Calculated properties

When Ta substituting for Ti in Ti2In5 (space group P4/mbm) (1 in 8) is calculated with r2SCAN meta-GGA, the average DOS within approximately ±0.4 eV of the Fermi level is 0.575 states/eV per atom.